1. ordered Mo2Se0.5S0.5 (#156): LDA (remark: doubtful: it includes the strain energy of another functional's geometry) ΔH_f 0.04 eV atom⁻¹
2. HfTa4C5 (#12), -2.4% uniaxial strain along [010]: PET-MAD-S 1.6 (machine-learned potential) E(ε) − E(0) 6.435 meV/atom, stress along the uniaxial loading direction (positive for tension) -7.441 GPa
3. HfVO4 (#115): PBE+U largest single-site spin moment (m_max) 0.912 μ_B
4. Hf4ZrCN4 (#160), +1% biaxial strain in the (0001) plane: PET-MAD-S 1.6 (machine-learned potential) V/N 12.1 Å3/atom
5. SnSi11 (#8), -1.5% biaxial strain in the (001) plane: rSCAN theoretical minimum direct band gap 0.704 eV
6. MnFePtNi9 (#99), +4.5% shear strain between [001] and [110]: GGA-PBE net spin moment 0.99 μ_B/atom
7. defect chalcopyrite MnGa2S4, spins alternating (101) planes: GGA-PBE net spin moment 0.00 μ_B/atom
8. ThSbTe (#129), -2% biaxial strain in the (100) plane: r²SCAN V/N 29.7 Å3/atom
9. VCl2Br2 (#8), at 3 GPa: vdW-DF2 V/N 24.8 Å3/atom
10. Bi2Te3-type In2Te3, +2.4% biaxial strain in the (0001) plane: r2SCAN+D3(BJ) electronic DOS in a window of about ±0.2 eV centered on the Fermi energy 0.236 states/eV per atom
11. ordered CdTe0.25S0.75 (#215), +2.4% uniaxial strain along [111]: PET-MAD-S 1.6+D3(BJ) (machine-learned potential) E(ε) − E(0) 2.842 meV/atom, stress along the uniaxial loading direction (positive for tension) 1.397 GPa
12. InAl2GaP3Sb (P1): SevenNet-l3i5 (machine-learned potential) Debye temperature derived from elastic moduli 337.0 K
13. W6Cr7 (R-3m), -1.5% biaxial strain in the (0001) plane: SCAN (remark: doubtful: the average over energy may be far from the value at the Fermi level itself, and can even change the other way) electronic DOS in a window of about ±0.4 eV centered on the Fermi energy 0.958 states/eV per atom
14. Bi2RuFeO6 (#146): GGA-PBE lattice parameter along the a axis 5.660 angstrom, lattice constant c 13.87 angstrom, density ρ 8.685 g/cc, average nearest-neighbor distance 2.087 angstrom
15. In2VPO8 (#38), +2.4% biaxial strain in the (001) plane: HSEsol theoretical band gap E_g 4.35 eV
16. PbZrO3 (P4mm), -2% biaxial strain in the (001) plane: rev-vdW-DF2 CBM effective mass 0.32 m₀
17. TiTaVSi6 (#3), +3% uniaxial strain along [010], other dimensions held: revTPSS electronic DOS in a window of about ±0.2 eV centered on the Fermi energy 0.322 states/eV per atom
18. GeSb2O6 (#146): GGA-PBEsol density ρ 5.640 g/cc, average nearest-neighbor distance 1.980 angstrom, lattice parameter along the a axis 5.380 angstrom, lattice constant c 14.52 angstrom, mean bond length between the Ge site and its 6 nearest neighbours 1.942 angstrom
19. Cd2GeSiO6 (#146), +2.4% uniaxial strain along [0001], other dimensions held: GGA-PBEsol E(ε) − E(0) 4.609 meV/atom, stress along the uniaxial loading direction (positive for tension) 5.536 GPa
20. ordered Sn0.25Si0.75 (#166): r²SCAN (remark: without LO-TO splitting) highest-frequency Γ mode without LO–TO splitting 500 cm⁻¹
21. Pd3Au5 (#139): EAM (force field) (remark: without LO-TO splitting) highest-frequency Γ mode without LO–TO splitting 165 cm⁻¹
22. ordered Zn0.5Cd0.5Te (#115): LDA lattice parameter along the a axis 4.357 angstrom, lattice constant c 6.220 angstrom, density ρ 6.090 g/cc, average nearest-neighbor distance 2.643 angstrom, shortest bond length from Te to its first coordination sphere 2.607 angstrom, first-shell Te bond distance (max.) 2.750 angstrom
23. AlB3As4 (#12): r2SCAN+D3(BJ) (remark: doubtful: the gap is so narrow that the bands may be crossed or inverted) theoretical minimum direct band gap 0.054 eV
24. Ge2ZnO3 (#99): LDA CBM effective mass 0.46 m₀